Calculated properties

CsRbZn2Bi2 (P-3m1) by PBEsol -> lowest optical phonon at the zone centre (negative if imaginary) 31.46 cm⁻¹
Pt5Au (P4/mmm) by r2SCAN -> lowest optical phonon at the zone centre (negative if imaginary) 42.41 cm⁻¹
antimony pentoxide (Sb2O5) (Fdd2), under biaxial strain of +2% in the (001) plane, other dimensions fixed by PBEsol -> lowest optical phonon at the zone centre (negative if imaginary) 84.67 cm⁻¹
fluorite-type purple plague by vdW-DF -> lowest optical phonon at the zone centre (negative if imaginary) 214.4 cm⁻¹
barium metatantalate (BaTa2O6) (C2/m) by PBEsol -> lowest optical phonon at the zone centre (negative if imaginary) 79.25 cm⁻¹, mean electronic relative permittivity 3.952, long-wavelength refractive index (mean over directions) 1.988
HfZrZnIn (I4/mmm) by PET-MAD-S 1.6 (machine-learned potential) -> lowest optical phonon at the zone centre (negative if imaginary) 89.17 cm⁻¹
Ca4PCl5 (C2/m) by r2SCAN -> lowest optical phonon at the zone centre (negative if imaginary) 59.72 cm⁻¹, mean electronic relative permittivity 3.309, long-wavelength refractive index (mean over directions) 1.819
Pb3CdS2Se2 (R3m) by SevenNet-0 (machine-learned potential) -> lowest optical phonon at the zone centre (negative if imaginary) 31.07 cm⁻¹